First-principles data

## titanite-type CaGe$_2$O$_5$ [C2/c], uniaxial [010] strain of -3%
RS-DDH results
computed band gap: 5.8 eV

## GdOH [P4/nmm]
LDA+U results
mean electron mass: 0.38 m_e

## SrNi$_2$In$_2$ [I4/mmm]
LDA results
energy of formation: -0.2 eV/atom

## Mg$_2$ScSn [P4/mmm]
PET-OMAD-S (machine-learned potential) results
volume: 21 Å³/atom

## Cu4Ag4Ge [I4/mmm]
SevenNet-0 (machine-learned potential) results
bulk modulus: 105 GPa

## Cs$_2$ScLuS$_4$ [P$\bar{3}$m1]
r²SCAN results
computed band gap: 2.2 eV

## CsRbPdF$_4$ [Pmmm]
HSE results
energy of formation: -2.3 eV/atom

## Rb2AgInBr4 [P2/m]
RS-DDH results
computed smallest direct gap: 4.502 eV

## GeSi$_4$C$_4$Sn [I$\bar{4}$]
vdW-DF2 results
transverse speed of sound in a polycrystal: 5.310 km/s
elastic Debye temperature: 719.9 K

## MoRu$_3$Cu$_2$ [P4/mmm]
GGA-PBEsol results
lowest optical phonon at the zone centre (negative if imaginary): 100.2 cm⁻¹

## Cd2ZrO4 [Pbam]
SevenNet-l3i5 (machine-learned potential) results
remark: without LO-TO splitting
top optical phonon: 619 cm-1

## Cu2SnSTeSe [No. 4]
HSE results
mean electron mass: 0.09 m_e

## SiC [Cmmm], under 8 GPa
GFN1-xTB (tight binding) results
computed band gap: 0.0 eV
observed: SiC (6H, P63mc) at ambient pressure: band gap = 3.0 eV (298 K)

## MgSe [P42/mnm]
GGA-PBEsol results
static permittivity: 7

## CuZnCl$_3$ [Cmc2$_1$]
r²SCAN+D3(BJ) results
remark: doubtful
hole mass (harmonic mean over directions): 5.677 m_e

## CsRbCd2P2 [P4mm], -0.8% biaxial strain in the (001) plane
PBEsol0+SOC results
computed band gap: 1.8 eV

## CaAg5Si [P4/mmm]
SevenNet-l3i5 (machine-learned potential) results
volume: 20 Å³/atom

## TaNi$_6$Sn [P4/mmm]
r²SCAN results
density of states within about 0.2 eV of the Fermi level: 0.551 states/eV per atom

## CoWF$_6$ [R$\bar{3}$]
GGA-PBEsol results
lowest optical phonon at the zone centre (negative if imaginary): 88.52 cm⁻¹

## Ti$_2$Si$_3$ [Fdd2]
PET-OMAD-S (machine-learned potential) results
energy of formation: -0.6 eV/atom

## GeZr$_3$O$_8$ [I$\bar{4}$2m]
HSE06+BSE results
binding energy of the lowest direct exciton: 0.562 eV
energy of the lowest bright exciton: 5.498 eV
refractive index at 589 nm with excitons: 2.236

## Ta$_2$Nb$_2$VN$_5$ [P3m1]
LDA results
remark: doubtful: it includes the strain energy of another functional's geometry
energy of formation: -1.8 eV/atom

## Ti$_2$TaAl$_5$ [Pmm2]
GGA-PBEsol results
elastic Debye temperature: 519.5 K

## FePdAl$_2$ [P4/mmm]
MACE-MPA-0 (machine-learned potential) results
elastic constant C44: 105.5 GPa
Poisson's ratio (Hill average): 0.281
longitudinal speed of sound in a polycrystal: 6.523 km/s
transverse speed of sound in a polycrystal: 3.600 km/s
elastic Debye temperature: 509.5 K

## Cu2SbPS8 [C2]
r²SCAN+D3(BJ) results
mean distance from P to its 4 nearest neighbours: 2.036 Å
mean distance from Sb to its 4 nearest neighbours: 2.351 Å

## InBNP [P3m1], under 10 GPa
r²SCAN results
volume: 13 Å³/atom

## LaEu$_3$Po$_4$ [Pm$\bar{3}$m]
r²SCAN results
energy of mixing from EuPo and LaPo in the Fm-3m structure: 7.158 meV/atom
Poisson's ratio (Hill average): 0.249
longitudinal speed of sound in a polycrystal: 2.915 km/s
transverse speed of sound in a polycrystal: 1.686 km/s
elastic Debye temperature: 166.6 K

## K$_2$HfF$_4$Cl$_2$ [C2/m]
PET-MAD-S 1.6 (machine-learned potential) results
energy of formation: -3.2 eV/atom

## TiAg$_5$ [P4/mmm]
GGA-PBEsol results
volume: 17 Å³/atom

## Ga$_2$AlB$_2$As$_5$ [R3m]
r²SCAN+rVV10+SOC results
volume: 19 Å³/atom

## MnSnS$_4$ [P2/m], +1.5% shear deformation between [010] and [001]
rVV10 results
computed band gap: 0.0 eV

## Te [P3$_1$21], +4.5% shear deformation between [0001] and [1$\bar{1}$00]
HSE results
computed band gap: 0.8 eV
observed: unstrained Te (hexagonal, P3121): band gap = 0.33 eV